Simulation summary

r²SCAN predicts that KPt<sub>4</sub>P (P4/nbm) has a net moment of 0.00 μB/atom. r2SCANh predicts that β-NaFeO2-type magnesium tin nitride has a net moment of 0.00 μB/atom. r2SCAN+D4 predicts that H<sub>4</sub>POBr (P1) has a net moment of 0.00 μB/atom. r²SCAN gives Cs<sub>2</sub>La<sub>2</sub>Ti<sub>3</sub>O<sub>10</sub> (I4/mmm) a net moment of 0.00 μB/atom.